WC gives the (001) surface of β-MoB (space group Cmcm) (7.7 Å film) a density of electronic states g(E) within roughly 0.2 eV on either side of the Fermi level of 0.686 states/eV per atom.
PW91 predicts that the PtNiGeSi (010) surface (space group Pmc21) (11.8 Å film) has a density of electronic states g(E) within roughly 0.2 eV on either side of the Fermi level of 0.487 states/eV per atom.
PBEsol predicts that the (10-10) surface of AuCdSn2 (space group P-3m1) (15.6 Å film) has a density of electronic states g(E) within roughly 0.2 eV on either side of the Fermi level of 0.376 states/eV per atom.
r2SCAN gives AgCuNiSn (space group Pmn21) a density of electronic states g(E) within roughly 0.2 eV on either side of the Fermi level of 0.418 states/eV per atom.
LDA gives the Cu3Au-type MnNi3 (111) surface (6.1 Å film) a density of electronic states g(E) within roughly 0.2 eV on either side of the Fermi level of 1.507 states/eV per atom, a spin polarisation near the Fermi level of -19.53 % and a maximum local spin moment of 3.488 μB.
PBEsol gives the PtNiGe2 (010) surface (space group P21/m) (3.6 Å film) a density of electronic states g(E) within roughly 0.2 eV on either side of the Fermi level of 0.496 states/eV per atom.
PBE+D3(BJ) predicts that the Li2Si (11-20) surface (space group R-3m) (4.3 Å film) has a density of electronic states g(E) within roughly 0.2 eV on either side of the Fermi level of 0.259 states/eV per atom.
r2SCAN+rVV10 gives the rock-salt zirconium mononitride (001) surface (space group Fm-3m) (9.1 Å film) a density of electronic states g(E) within roughly 0.2 eV on either side of the Fermi level of 0.488 states/eV per atom.
LDA gives the Ti2NbN3 (001) surface (space group I4/mmm) (12.8 Å film) a density of electronic states g(E) within roughly 0.2 eV on either side of the Fermi level of 0.489 states/eV per atom.
RPBE predicts that the Hf2CrN3 (10-10) surface (space group P-3m1) (11.0 Å film) has a density of electronic states g(E) within roughly 0.2 eV on either side of the Fermi level of 0.405 states/eV per atom, a spin polarisation near the Fermi level of 0.25 % and a maximum local spin moment of 2.068 μB.
r2SCAN predicts that the W3Mo2 (100) surface (space group C2/m) (13.0 Å film) has a density of electronic states g(E) within roughly 0.2 eV on either side of the Fermi level of 0.707 states/eV per atom.
PBE gives the body-centered cubic niobium metal (110) surface (9.4 Å film) a density of electronic states g(E) within roughly 0.2 eV on either side of the Fermi level of 1.348 states/eV per atom.